Relaxed structures from a DFT study of Au on Zn's site in ZnS (F-43m)

They can include metastable forms and reference structures, such as a clean host or a free molecule. Learned potentials proposed many of the starting structures, and made any amorphous part.

A periodic cell (AuS128Zn127, net moment 1 μB), relaxed in HSE06:
256
Lattice="-10.8506 10.8506 10.8506 10.8506 -10.8506 10.8506 10.8506 10.8506 -10.8506" pbc="T T T"
Zn 8.136 10.807 -8.094
S 9.497 6.771 -6.771
S 12.199 9.493 -6.78
S 9.488 12.199 -6.763
S 6.778 9.459 -6.746
Zn 5.417 5.42 -5.416
Zn 10.858 5.419 -5.417
Zn 8.142 8.114 -5.401
Zn 5.426 10.843 -5.417
Zn 10.849 10.845 -5.414
S 9.5 4.065 -4.06
S 14.942 4.069 -4.064
S 6.776 6.765 -4.052
S 12.217 6.777 -4.064
S 4.066 9.49 -4.062
S 9.497 9.484 -4.058
S 6.782 12.202 -4.061
S 4.067 14.918 -4.06
Zn 5.411 2.713 -2.706
Zn 10.863 2.714 -2.706
Zn 16.319 2.714 -2.708
Zn 8.139 5.414 -2.701
Zn 13.581 5.423 -2.711
Zn 5.417 8.129 -2.707
Zn 10.858 8.13 -2.706
Zn 8.137 10.842 -2.708
Zn 2.714 10.855 -2.713
Zn 5.428 13.563 -2.708
Zn 2.71 16.274 -2.709
S 4.047 1.36 -1.352
S 6.773 4.064 -1.351
S 12.227 4.066 -1.353
S 4.052 6.774 -1.355
S 9.5 6.773 -1.352
S 1.355 9.503 -1.357
S 6.778 9.485 -1.354
S 4.07 12.208 -1.354
S 9.494 12.202 -1.354
S 4.064 17.634 -1.354
S 9.501 1.363 -1.35
S 14.961 1.359 -1.349
Zn 5.41 0.006 0.001
Zn 10.864 0.007 0.001
Zn 16.316 0.001 0.02
Zn 2.679 2.714 -0.001
Zn 8.136 2.712 0
Zn 13.594 2.712 0.001
Zn 5.411 5.419 -0.001
Zn 10.863 5.418 -0.001
Zn 2.71 8.145 -0.001
Zn 8.137 8.128 -0.001
Zn 5.426 10.849 -0.001
Zn 10.853 10.844 -0.001
Zn 2.712 13.564 0
Zn -0.003 16.271 0.001
Zn 2.705 18.986 0
S 1.304 1.365 1.348
S 9.501 4.062 1.35
S 4.05 -1.347 1.355
S 9.499 -1.347 1.352
S 17.663 1.297 1.416
S 6.773 1.361 1.352
S 12.227 1.359 1.354
S 4.047 4.065 1.352
S 14.961 4.062 1.354
S 1.355 6.799 1.364
S 6.775 6.772 1.35
S 12.224 6.772 1.352
S -1.357 9.505 1.361
S 4.067 9.496 1.355
S 9.497 9.484 1.352
S 1.354 12.211 1.357
S 6.784 12.205 1.353
S -1.357 14.917 1.362
S 4.07 14.921 1.354
S 1.354 17.626 1.357
S -1.363 20.326 1.365
S -1.36 4.215 1.483
Zn 5.416 -2.703 2.706
Zn 10.857 -2.704 2.706
Zn 16.277 -2.721 2.72
Zn 2.681 0.011 2.702
Zn 8.139 0.01 2.702
Zn 13.58 -0.001 2.713
Zn -0.031 2.722 2.737
Zn 5.41 2.712 2.706
Zn 10.864 2.711 2.706
Zn 16.316 2.692 2.712
Zn 2.702 5.428 2.714
Zn 8.134 5.41 2.698
Zn 13.59 5.415 2.704
Zn 5.419 8.131 2.704
Zn 10.859 8.126 2.702
Zn -0.001 8.154 2.723
Zn 8.139 10.842 2.705
Zn -2.712 10.858 2.721
Zn 2.711 10.854 2.71
Zn 0.002 13.565 2.719
Zn 5.428 13.564 2.707
Zn -2.714 16.271 2.721
Zn 2.713 16.274 2.713
Zn -0.001 18.977 2.718
Zn -2.761 5.516 2.807
S 9.501 6.759 4.045
S 4.067 -4.065 4.065
S 9.495 -4.058 4.057
S 14.916 -4.076 4.074
S 12.213 -1.353 4.066
S 6.775 -1.341 4.053
S 4.05 1.358 4.06
S 9.499 1.361 4.06
S 14.931 1.354 4.074
S -4.076 4.076 4.095
S 1.347 4.077 4.078
S 6.774 4.063 4.059
S 12.223 4.066 4.06
S -1.351 6.832 4.119
S 4.063 6.78 4.067
S -4.072 9.507 4.08
S 1.36 9.505 4.076
S 6.779 9.484 4.056
S 12.211 9.487 4.058
S -1.354 12.211 4.079
S 4.069 12.21 4.061
S 9.494 12.202 4.059
S -4.072 14.917 4.078
S 1.364 14.917 4.075
Zn 5.429 -5.419 5.418
Zn 2.712 -2.711 5.424
Zn 8.142 -2.689 5.402
Zn 13.563 -2.713 5.426
Zn 5.416 0.006 5.415
Zn 10.857 0.007 5.417
Zn -2.714 2.714 5.438
Zn 2.705 2.712 5.428
Zn 8.137 2.712 5.415
Zn 13.573 2.71 5.423
Zn -5.433 5.432 5.443
Zn -0.003 5.435 5.441
Zn 5.418 5.417 5.418
Zn 10.858 5.416 5.414
Zn 2.712 8.14 5.427
Zn 8.131 8.102 5.389
Zn 13.563 8.136 5.424
Zn 5.417 10.843 5.406
Zn 10.849 10.841 5.409
Zn -5.432 10.859 5.433
Zn 0.009 10.861 5.437
Zn -2.713 13.565 5.435
Zn 2.727 13.566 5.432
Zn -2.719 8.174 5.462
S 9.5 9.444 6.731
S 14.902 -6.783 6.79
S 12.2 -4.066 6.779
S 6.781 -4.038 6.751
S 4.067 -1.352 6.778
S 9.495 -1.344 6.771
S 1.354 1.355 6.788
S 6.777 1.359 6.772
S 12.211 1.359 6.779
S -1.358 4.073 6.791
S 4.064 4.067 6.78
S 9.496 4.066 6.772
S -4.073 6.792 6.794
S 1.359 6.788 6.791
S 6.778 6.77 6.771
S 12.21 6.772 6.775
S -1.35 9.518 6.805
S 4.074 9.492 6.78
S -4.076 12.213 6.791
S 1.374 12.211 6.792
S 6.778 12.197 6.754
Zn 8.09 10.757 8.048
Zn 8.157 -5.376 8.089
Zn 13.535 -5.433 8.146
Zn 5.429 -2.705 8.132
Zn 10.853 -2.696 8.13
Zn 2.713 0 8.14
Zn 8.136 0.007 8.13
Zn -0.003 2.711 8.143
Zn 5.425 2.713 8.135
Zn 10.851 2.713 8.133
Zn -2.713 5.434 8.144
Zn 2.71 5.422 8.14
Zn 8.138 5.419 8.13
Zn -5.432 8.145 8.146
Zn 0.008 8.15 8.148
Zn 5.418 8.12 8.132
Zn 10.848 8.122 8.128
Zn 2.739 10.86 8.148
Zn -2.716 10.866 8.153
S 9.491 12.081 9.348
S 6.833 -6.726 9.439
S 12.159 -6.786 9.499
S 4.092 -4.074 9.495
S 9.493 -4.043 9.485
S 1.364 -1.363 9.497
S 6.782 -1.347 9.49
S 4.07 1.359 9.493
S 9.493 1.359 9.49
S -4.068 4.072 9.497
S 1.353 4.069 9.497
S 6.783 4.067 9.491
S 12.204 4.067 9.495
S -1.355 6.791 9.497
S 4.067 6.773 9.496
S 9.493 6.772 9.49
S -4.077 9.504 9.5
S 1.372 9.503 9.498
S 6.774 9.469 9.487
S 12.198 9.485 9.487
Au 8.37 -8.123 10.835
Zn 5.468 -5.43 10.849
Zn 2.727 -2.72 10.848
Zn 5.428 0.006 10.85
Zn 10.848 0.007 10.85
Zn -2.711 2.713 10.85
Zn 8.137 8.125 10.85
Zn 10.82 10.826 10.841
Zn 10.832 -5.391 10.857
Zn 8.139 -2.697 10.852
Zn 2.712 2.713 10.85
Zn 8.139 2.714 10.851
Zn -5.426 5.429 10.851
Zn 0 5.43 10.851
Zn 5.428 5.421 10.851
Zn -2.714 8.148 10.851
Zn 2.722 8.14 10.853
S 6.778 -4.041 12.217
S 4.069 -1.348 12.204
S 1.354 1.356 12.203
S 6.784 1.359 12.209
S -1.358 4.073 12.204
S 4.07 4.067 12.206
S -4.074 6.791 12.204
S 1.36 6.785 12.204
S 6.782 6.774 12.212
S 4.081 9.489 12.21
Zn 5.417 -2.694 13.571
Zn 2.711 0.003 13.56
Zn -0.002 2.714 13.557
Zn 5.426 2.714 13.565
Zn -2.714 5.434 13.557
Zn 2.714 5.426 13.559
S 4.074 -4.067 14.922
S 4.067 1.358 14.918
S -4.068 4.073 14.911
S 1.355 4.069 14.911
Zn -2.712 2.712 16.26
Zn 2.71 2.714 16.269
Zn 0.003 5.434 16.259
S 4.063 -1.355 17.634
S 1.355 1.349 17.615
S -1.357 4.078 17.607
Zn 2.702 -0.001 18.986
Zn -0.018 2.707 18.954

A periodic cell (AuS128Zn127, charge -1), relaxed in HSE06:
256
Lattice="-10.8506 10.8506 10.8506 10.8506 -10.8506 10.8506 10.8506 10.8506 -10.8506" pbc="T T T"
S 9.496 9.497 -9.491
Zn 10.845 8.145 -8.143
S 9.495 6.78 -6.781
S 6.778 9.47 -6.757
Zn 5.424 5.425 -5.423
Zn 10.85 5.426 -5.427
Zn 8.137 8.128 -5.416
S 4.07 4.07 -4.069
S 9.495 4.067 -4.067
S 6.782 6.772 -4.059
S 12.202 6.784 -4.072
S 4.066 9.491 -4.064
S 9.495 9.493 -4.068
S 6.781 12.207 -4.073
S 4.068 14.92 -4.068
Zn 5.418 2.711 -2.711
Zn 10.857 2.714 -2.71
Zn 16.274 2.733 -2.714
Zn 2.705 5.419 -2.707
Zn 8.139 5.419 -2.707
Zn 13.567 5.429 -2.716
Zn 5.424 8.136 -2.712
Zn 10.85 8.14 -2.713
Zn 2.711 10.85 -2.712
Zn 8.136 10.852 -2.719
Zn 5.427 13.562 -2.719
Zn 2.714 16.275 -2.713
S 4.064 1.356 -1.356
S 9.496 1.359 -1.353
S 6.779 4.066 -1.353
S 12.211 4.069 -1.356
S 4.07 6.782 -1.357
S 9.495 6.78 -1.354
S 1.357 9.495 -1.357
S 6.783 9.495 -1.357
S 4.07 12.209 -1.357
S 1.355 14.921 -1.354
Zn 5.418 0.002 -0.001
Zn 10.857 0.002 0.002
Zn 16.274 -0.002 0.021
Zn 2.694 2.712 0
Zn 8.138 2.712 0
Zn 13.581 2.712 0
Au 18.986 2.712 0
Zn 0.001 5.426 0.021
Zn 5.418 5.423 0.002
Zn 10.857 5.423 -0.001
Zn 2.721 8.147 0.001
Zn 8.138 8.138 0
Zn -0.002 10.844 0.002
Zn 5.431 10.856 -0.001
Zn 2.712 13.563 0
S 4.07 -1.357 1.358
S 9.495 -1.355 1.355
S 17.553 1.277 1.436
S 1.353 1.354 1.359
S 6.779 1.359 1.354
S 12.211 1.356 1.357
S -1.279 4.147 1.435
S 4.064 4.069 1.357
S 9.496 4.066 1.354
S 14.922 4.071 1.359
S 1.38 6.805 1.36
S 6.78 6.78 1.355
S 12.206 6.782 1.358
S -1.357 9.49 1.357
S 4.078 9.503 1.356
S 9.492 9.495 1.358
S 1.355 12.205 1.355
S 6.784 12.209 1.359
S 4.07 14.918 1.358
S 1.357 17.631 1.358
Zn 5.424 -2.711 2.712
Zn 10.85 -2.715 2.714
Zn 16.272 -2.709 2.717
Zn 2.705 0.005 2.707
Zn 8.139 0.005 2.707
Zn 13.567 -0.004 2.717
Zn 18.968 -0.002 2.715
Zn 0.001 2.733 2.714
Zn 5.418 2.714 2.711
Zn 10.857 2.711 2.711
Zn 16.274 2.692 2.715
Zn -2.692 5.426 2.714
Zn 2.708 5.429 2.717
Zn 8.136 5.42 2.707
Zn 13.571 5.419 2.707
Zn 0.003 8.133 2.717
Zn 5.426 8.14 2.714
Zn 10.851 8.136 2.712
Zn -2.712 10.844 2.711
Zn 2.714 10.851 2.714
Zn 8.139 10.852 2.72
Zn -0.006 13.562 2.707
Zn 5.427 13.564 2.72
Zn 2.711 16.276 2.712
S 4.066 -4.066 4.065
S 9.495 -4.068 4.068
S 14.916 -4.074 4.072
S 1.355 -1.356 4.069
S 12.202 -1.359 4.072
S 6.782 -1.347 4.06
S -1.354 1.354 4.067
S 4.07 1.355 4.07
S 9.495 1.358 4.068
S 14.895 1.352 4.093
S 1.38 4.072 4.093
S 6.78 4.067 4.068
S 12.206 4.07 4.07
S -1.353 6.805 4.093
S 4.073 6.784 4.072
S 9.493 6.772 4.06
S -4.07 9.495 4.07
S 1.359 9.499 4.072
S 6.78 9.493 4.068
S -1.359 12.205 4.068
S 4.068 12.206 4.068
S -4.068 14.921 4.068
S 1.347 14.919 4.06
Zn 5.421 -5.422 5.43
Zn 10.845 -5.431 5.433
Zn 2.71 -2.71 5.423
Zn 8.137 -2.704 5.416
Zn 13.56 -2.715 5.428
Zn -0.006 0.005 5.418
Zn 5.424 0 5.424
Zn 10.85 -0.001 5.427
Zn 16.272 -0.004 5.421
Zn -2.713 2.712 5.407
Zn 2.721 2.713 5.435
Zn 8.138 2.712 5.426
Zn 13.554 2.712 5.435
Zn -5.42 5.419 5.418
Zn 0.003 5.429 5.421
Zn 5.426 5.426 5.427
Zn 10.851 5.425 5.424
Zn -2.712 8.147 5.435
Zn 2.715 8.14 5.428
Zn 8.139 8.129 5.417
Zn -5.425 10.85 5.424
Zn 0 10.851 5.427
Zn 5.431 10.856 5.433
Zn -2.713 13.563 5.426
Zn 2.703 13.564 5.416
S 9.496 -6.779 6.785
S 12.206 -4.07 6.783
S 6.778 -4.045 6.758
S 4.066 -1.352 6.779
S 9.495 -1.356 6.781
S 1.357 1.355 6.783
S 6.783 1.355 6.783
S 12.197 1.357 6.791
S -1.357 4.069 6.778
S 4.078 4.068 6.791
S 9.492 4.07 6.783
S -4.07 6.782 6.783
S 1.359 6.784 6.787
S 6.78 6.78 6.781
S 12.209 6.777 6.779
S -6.777 9.491 6.779
S -1.357 9.503 6.791
S 4.069 9.495 6.783
S 9.497 9.47 6.758
S -4.071 12.209 6.783
S 1.355 12.206 6.781
S 6.779 12.204 6.785
S 4.045 14.923 6.758
Zn 8.117 -5.424 8.137
Zn 5.421 -2.717 8.135
Zn 10.845 -2.721 8.144
Zn 2.711 0 8.138
Zn 8.136 -0.007 8.14
Zn -0.002 2.714 8.132
Zn 5.431 2.711 8.144
Zn 10.845 2.714 8.144
Zn -2.712 5.423 8.132
Zn 2.714 5.426 8.139
Zn 8.139 5.432 8.14
Zn -5.425 8.136 8.138
Zn 0 8.139 8.139
Zn 5.431 8.145 8.144
Zn 10.854 8.142 8.135
Zn 8.158 10.849 8.137
Zn -2.714 10.856 8.144
Zn 2.72 10.856 8.144
S 6.703 -6.703 9.416
S 12.204 -6.779 9.492
S 9.496 -4.072 9.492
S 4.045 -4.045 9.491
S 6.781 -1.361 9.495
S 1.347 -1.347 9.495
S -1.359 1.359 9.492
S 4.07 1.355 9.497
S 9.491 1.354 9.497
S -4.067 4.066 9.492
S 1.355 4.067 9.493
S 6.784 4.071 9.497
S -6.773 6.772 9.495
S -1.359 6.78 9.493
S 4.068 6.78 9.494
S 9.494 6.786 9.495
S -9.471 9.47 9.491
S -4.071 9.495 9.497
S 1.355 9.493 9.494
S 6.779 9.497 9.492
S 4.071 12.204 9.492
Zn 5.423 -5.424 10.831
Zn 5.427 -0.007 10.85
Zn -0.006 5.419 10.85
Zn 10.848 5.432 10.85
Zn 2.703 -2.704 10.85
Zn 8.138 -2.731 10.851
Zn -0.006 0.005 10.852
Zn -2.713 2.712 10.851
Zn 2.712 2.712 10.851
Zn 8.138 2.712 10.851
Zn -5.42 5.419 10.852
Zn 5.427 5.432 10.852
Zn -8.129 8.129 10.85
Zn -2.713 8.138 10.851
Zn 2.703 8.128 10.852
Zn 8.138 8.156 10.851
S 6.779 -4.072 12.21
S 4.068 -1.356 12.208
S 1.355 1.358 12.209
S 6.784 1.354 12.205
S -1.359 4.066 12.21
S 4.07 4.07 12.205
S 9.491 4.071 12.205
S -4.068 6.78 12.209
S 1.347 6.772 12.207
S 6.781 6.786 12.207
S 4.045 9.47 12.211
Zn 5.431 -2.721 13.558
Zn 2.714 -0.001 13.563
Zn -0.002 2.711 13.57
Zn 5.431 2.714 13.558
Zn -2.714 5.423 13.57
Zn 2.711 5.425 13.564
Zn 8.136 5.432 13.562
S 6.779 -6.779 14.917
S 4.069 -4.07 14.919
S 1.359 -1.359 14.915
S -1.357 1.356 14.924
S 4.078 1.357 14.911
S -4.069 4.069 14.924
S 1.357 4.07 14.919
Zn 2.715 -2.715 16.274
Zn 0.003 -0.004 16.281
Zn -2.713 2.712 16.295
Zn 2.722 2.712 16.267
S 1.38 1.353 17.609
Zn 2.708 -0.004 18.985
Zn 0.001 2.692 18.988
S -1.278 1.278 20.267
Zn 0.001 -0.002 21.681

A periodic cell (AuS128Zn127, charge +1, net moment 2 μB), relaxed in DD-r2SCAN (18.4% exact exchange):
256
Lattice="-10.7866 10.7866 10.7866 10.7866 -10.7866 10.7866 10.7866 10.7866 -10.7866" pbc="T T T"
Zn 10.783 8.09 -8.09
S 9.436 6.744 -6.737
S 6.742 9.435 -6.741
S 12.133 9.435 -6.74
S 9.436 12.125 -6.737
S 6.741 14.819 -6.728
Zn 5.39 5.396 -5.392
Zn 10.786 5.402 -5.387
Zn 8.086 8.089 -5.387
Zn 10.786 10.777 -5.386
Zn 8.089 13.461 -5.382
Zn 5.388 16.177 -5.39
S 4.044 4.045 -4.043
S 9.438 4.048 -4.041
S 6.734 6.741 -4.037
S 12.139 6.743 -4.039
S 9.436 9.433 -4.038
S 6.736 12.124 -4.037
S 4.046 14.831 -4.044
Zn 5.393 2.697 -2.696
Zn 10.782 2.701 -2.692
Zn 16.179 2.696 -2.697
Zn 8.087 5.396 -2.691
Zn 13.488 5.396 -2.692
Zn 5.386 8.091 -2.694
Zn 10.788 8.089 -2.69
Zn 8.088 10.777 -2.69
Zn 5.395 13.484 -2.697
S 4.043 12.137 -1.35
S 4.044 1.35 -1.348
S 9.438 1.352 -1.345
S 6.733 4.048 -1.345
S 12.139 4.044 -1.349
S 1.345 4.052 -1.341
S 4.022 6.743 -1.336
S 9.438 6.741 -1.345
S 6.734 9.431 -1.343
S 9.431 12.112 -1.326
S 6.736 14.824 -1.337
Zn 5.39 0.001 0.003
Zn 10.786 0.006 0.009
Zn 2.691 2.687 0.001
Zn 8.087 2.702 0.003
Zn 13.488 2.701 0.003
Zn 18.871 2.683 -0.007
Zn 5.389 5.396 0.003
Zn 10.789 5.394 0.001
Zn 2.695 8.133 -0.021
Zn 8.091 8.088 0.003
Zn 5.396 10.793 -0.006
Zn 10.792 10.773 0.014
Zn 2.71 13.51 -0.015
Zn 8.088 13.477 0.01
S 1.347 1.341 1.346
S 17.529 1.344 1.348
S 6.734 1.356 1.348
S 12.139 1.354 1.35
S 9.438 4.048 1.347
S 4.022 4.057 1.35
S 14.844 4.05 1.348
S 1.342 6.738 1.345
S 6.735 6.742 1.349
S 12.14 6.741 1.348
S 4.039 9.438 1.348
S 1.351 12.162 1.335
S 1.346 17.531 1.347
S 9.436 -1.344 1.351
S 14.831 -1.347 1.35
S -1.346 4.033 1.354
S 9.435 9.432 1.355
S 6.734 12.129 1.356
S 4.045 14.838 1.353
Zn 5.393 -2.697 2.697
Zn 10.783 -2.697 2.697
Zn 16.179 -2.697 2.697
Zn 2.695 -0.009 2.697
Zn 8.086 0.006 2.696
Zn 13.482 0.001 2.696
Zn 18.876 -0.009 2.695
Zn 0 2.671 2.702
Zn 5.386 2.699 2.698
Zn 10.788 2.703 2.696
Zn 16.178 2.688 2.694
Zn 2.695 5.372 2.74
Zn 8.091 5.396 2.695
Zn 13.49 5.396 2.694
Au -0.242 8.089 2.696
Zn 5.397 8.09 2.697
Zn 10.792 8.09 2.697
Zn 2.695 10.807 2.654
Zn 8.091 10.784 2.699
Zn 0 13.508 2.692
Zn 5.386 13.48 2.696
Zn -2.698 16.188 2.698
Zn 2.695 16.189 2.697
S 4.045 -4.043 4.046
S 6.742 -1.348 4.042
S 12.133 -1.347 4.042
S 4.045 1.342 4.04
S 14.834 1.347 4.045
S 9.436 1.355 4.04
S 6.734 4.05 4.038
S 12.14 4.052 4.04
S 4.039 6.741 4.046
S 9.435 6.748 4.039
S -4.008 9.429 4.036
S 1.341 9.441 4.048
S 6.735 9.438 4.045
S -1.346 12.147 4.04
S 4.022 12.123 4.044
S 9.438 12.131 4.046
S -4.044 14.836 4.046
S 1.346 14.839 4.048
S 6.734 14.824 4.046
S 1.351 4.018 4.059
S -1.347 6.606 4.181
Zn 2.695 -2.697 5.394
Zn 8.089 -2.698 5.385
Zn 13.481 -2.697 5.384
Zn 5.395 -0.004 5.389
Zn 10.786 0.007 5.384
Zn 16.181 -0.004 5.39
Zn 2.71 2.67 5.409
Zn 8.088 2.703 5.384
Zn 13.487 2.703 5.384
Zn 5.396 5.387 5.4
Zn 10.792 5.407 5.38
Zn 2.695 8.047 5.415
Zn -2.708 8.091 5.435
Zn 8.091 8.092 5.391
Zn -5.379 10.783 5.39
Zn -0.042 10.81 5.417
Zn 5.389 10.784 5.391
Zn -2.702 13.497 5.4
Zn 2.691 13.493 5.393
Zn 8.087 13.477 5.39
Zn 5.39 16.179 5.391
Zn 0.05 5.286 5.501
S 6.742 -4.046 6.738
S 12.133 -4.047 6.734
S 14.831 -1.353 6.736
S 4.047 -1.349 6.74
S 9.436 -1.344 6.732
S 6.736 1.356 6.731
S 12.135 1.357 6.73
S 4.043 4.043 6.744
S 9.431 4.067 6.719
S 6.734 6.749 6.737
S 12.14 6.747 6.735
S -6.729 9.439 6.737
S 4.022 9.437 6.73
S 9.438 9.439 6.738
S -4.04 12.135 6.742
S 1.345 12.128 6.735
S 6.733 12.131 6.738
S 4.043 14.829 6.742
S 1.349 1.336 6.751
S -1.36 3.994 6.793
S -4.046 6.729 6.755
S 1.351 6.728 6.769
S -1.346 9.433 6.754
Zn 8.085 -5.4 8.076
Zn 13.478 -5.393 8.08
Zn 5.391 -2.7 8.082
Zn 10.787 -2.692 8.065
Zn 2.7 -0.01 8.096
Zn 8.089 0.011 8.068
Zn 13.497 0.015 8.063
Zn 0.007 2.658 8.129
Zn 5.395 2.696 8.091
Zn 10.794 2.735 8.052
Zn -2.698 5.382 8.113
Zn 2.71 5.378 8.117
Zn 8.088 5.403 8.084
Zn 13.487 5.403 8.084
Zn -5.396 8.093 8.099
Zn 0 8.085 8.115
Zn 5.386 8.089 8.087
Zn 10.788 8.091 8.084
Zn -8.085 10.784 8.086
Zn -2.702 10.793 8.104
Zn 2.691 10.786 8.1
Zn 8.087 10.783 8.084
S 6.747 -6.742 9.438
S 4.057 -4.046 9.444
S 9.441 -4.04 9.426
S 1.353 -1.354 9.445
S 6.741 -1.336 9.426
S 12.137 -1.335 9.411
S 4.046 1.349 9.438
S 9.427 1.399 9.387
S 6.736 4.056 9.431
S 12.135 4.057 9.429
S -6.74 6.742 9.44
S -1.35 6.737 9.448
S 4.045 6.746 9.445
S 9.436 6.747 9.432
S -9.435 9.437 9.433
S -4.044 9.439 9.443
S 1.346 9.441 9.446
S 6.734 9.439 9.431
S 4.043 12.135 9.436
S 9.438 12.131 9.435
S 1.349 4.036 9.451
Zn 8.078 -2.698 10.745
Zn 10.836 0.107 10.679
Zn 5.408 -5.39 10.791
Zn 10.745 -5.417 10.763
Zn 2.703 -2.7 10.79
Zn 5.388 0.003 10.784
Zn 2.7 2.69 10.796
Zn 8.089 2.719 10.776
Zn -5.392 5.397 10.791
Zn -0.001 5.387 10.797
Zn 5.395 5.398 10.791
Zn 10.786 5.403 10.78
Zn -8.091 8.091 10.786
Zn -2.698 8.092 10.795
Zn 2.695 8.09 10.796
Zn 8.086 8.091 10.781
Zn 5.39 10.784 10.786
Zn 10.786 10.778 10.781
S 9.44 -1.213 12
S 6.778 -4.036 12.144
S 4.057 -1.351 12.138
S 1.353 1.342 12.141
S 6.741 1.361 12.122
S -1.35 4.038 12.14
S 4.047 4.046 12.136
S 9.436 4.055 12.131
S -4.044 6.741 12.139
S 1.346 6.74 12.138
S 6.742 6.745 12.135
S -6.742 9.436 12.134
S 9.436 9.436 12.13
Zn 8.078 -5.435 13.483
Zn 5.401 -2.697 13.483
Zn 2.703 -0.003 13.486
Zn 8.078 0.041 13.484
Zn 0.002 2.691 13.485
Zn 5.391 2.705 13.486
Zn -2.701 5.387 13.485
Zn 2.696 5.392 13.484
S 4.057 -4.043 14.829
S 1.353 -1.348 14.832
S 4.057 1.343 14.832
S 1.352 4.039 14.831
S -1.35 6.737 14.83
S 4.045 6.74 14.83
Zn 2.703 -2.694 16.177
Zn 0.003 -0.001 16.179
Zn 2.701 2.692 16.178
Zn -0.001 5.387 16.171
S 1.352 1.35 17.53
S -1.348 4.041 17.525
Zn -0.004 2.692 18.872
